{"compound": "In3WO6", "space_group": "R-3", "system": "transition: Néel", "method": "HSE06 fit to orders, Monte Carlo", "Néel temperature by the fit to orders in HSE06 [K]": 399}
{"compound": "orthorhombic LaTiO3", "space_group": "Pnma", "system": "transition: Néel", "method": "HSE06 fit to orders, Monte Carlo", "Néel temperature by the fit to orders in HSE06 [K]": 14, "lab value": "Néel temperature 140 K (perovskite, stoichiometric, approximate)"}